*CH₃CCHC(C)O → *CH₃CCHCC + *O over Mo(321)
functional: harmonic transition-state theory on r2SCAN+rVV10//rev-vdW-DF2
remark: the same calculation in rev-vdW-DF2 missed its lab check on barriers
log10 of the forward rate constant in s⁻¹ at 200 °C: 6.5
log10 of the forward rate constant in s⁻¹ at 300 °C: 7.6
log10 of the forward rate constant in s⁻¹ at 400 °C: 8.5
log10 of the reverse rate coefficient in s⁻¹ per surface site at 300 °C, for unit coverages of the reacting species: -7.5

reaction Ru(cymene)(tmm)* → Ru(CH2C(CH)CH2)(cymene)* + H* on Ru(0001) precovered with 5.0 H per nm², 1.59 nm² cell, cymene: p-cymene, tmm: trimethylenemethane
functional: harmonic transition-state theory on optB88-vdW//rev-vdW-DF2
remark: the same calculation in rev-vdW-DF2 missed its lab check on clean surfaces' barriers; the search may have missed a lower arrangement of the layer; may be too fast, as any rise to the separated fragments isn't counted
log10 of the forward rate constant in s⁻¹ at 200 °C: 8.5
log10 of the forward rate constant in s⁻¹ at 300 °C: 9.4
log10 of the forward rate constant in s⁻¹ at 400 °C: 10.0

reaction Rh(MeCp)(chd)* → Rh(cyclo[CH2CHCHCHCHCH])(MeCp)* + H* on Rh(111), chd: 1,3-cyclohexadiene
functional: harmonic transition-state theory on rev-vdW-DF2
remark: this method missed its lab check on barriers
log10 of the forward rate constant in s⁻¹ at 200 °C: 6.3
log10 of the forward rate constant in s⁻¹ at 300 °C: 7.4
log10 of the forward rate constant in s⁻¹ at 400 °C: 8.2
log10 of the reverse rate coefficient in s⁻¹ per surface site at 300 °C, for unit coverages of the reacting species: -13.0
log₁₀ of the surface reaction probability per collision from the gas phase at 300 °C: 0.0

*CF₃C(O)O → *CF₂C(O)O + *F over Ir(111)
functional: harmonic transition-state theory on RPBE//rev-vdW-DF2
remark: the barrier may be too low, as DFT didn't follow the whole path
log10 of the forward rate constant in s⁻¹ at 200 °C: -5.6
log10 of the forward rate constant in s⁻¹ at 300 °C: -2.3
log10 of the forward rate constant in s⁻¹ at 400 °C: 0.0
log10 of the reverse rate coefficient in s⁻¹ per surface site at 300 °C, for unit coverages of the reacting species: 5.4